First-principles data

We ran rev-vdW-DF2 on an atomically thin sheet of orthorhombic ordered GeSe0.5Te0.5 (Pmc21, #26) (2 ML) (remark: doubtful) and found that its valence band maximum below the vacuum level is 4.4 eV. When an atomically thin sheet of monoclinic NiV2Se6 (C2/m, #12) (2 ML) is calculated with vdW-DF-cx, the calculated Eg is 0.0 eV. When the tetragonal BaY2Ag3 (110) surface (P4/mmm, #123) (d_slab = 10.5 Å) is calculated with LDA (remark: doubtful: it includes the strain energy of another functional's geometry), the surface energy per unit area is 1.0 J m-2. When the orthorhombic CsYbI3 (001) surface (Pnma, #62) (d_slab = 8.3 Å) is calculated with r²SCAN, the surface energy per unit area is 0.2 J m-2. We ran HISS on cubic CeAgCd2 (Fm-3m, #225) and found that its N(E) within ~0.2 eV of EF is 0.340 states/eV per atom, its degree of spin polarisation around EF is -9.10 % and its maximum site-projected spin moment is 0.997 μ_B. We ran OFR2 on monoclinic Cs2KHSe2O8 (C2/m, #12) (remark: doubtful: the cell and its end members may not have kept one structure) and found that its energy relative to the composition-weighted average of Cs3HSe2O8 and K3HSe2O8 in their C2/m forms is 3.855 meV per atom. When the monoclinic InGa4AsSb4 (010) surface (Cm, #8) (d_slab = 4.3 Å) is calculated with HSE06, the surface energy per unit area is 0.4 J m-2. We ran HSE06 on a neutral copper vacancy (V_Cu) (site 3 of 6) in trigonal Ag2Cu3In (P3m1, #156) (48 atoms per supercell, pure elements as reference) (remark: doubtful: it includes the strain energy of another functional's geometry) and found that its E_form is 0.8 eV.